First-principles data

formula	symmetry	case	theory	mean distance to the nearest neighbour [Å]	distance between the film's outermost nuclei [Å]	shortest distance between two atoms [Å]
(001)-oriented tetragonal HfY2N3 surface	I4/mmm, tetragonal	14.1 Å thick film	DFT (r2SCAN)	2.257	11.74	2.194
FePt3Cu2	Cmmm	(010) surface, 17.5 Å film	DFT (PBEsol)	2.602	15.52	2.577
SrInN	P4/nmm	(100) surface, 9.6 Å film	DFT (r2SCAN)	2.208	8.058	2.015
(101)-oriented tetragonal Sc3GeN surface	P4/mbm, tetragonal	7.1 Å thick film	DFT (r2SCAN)	2.221	6.597	1.948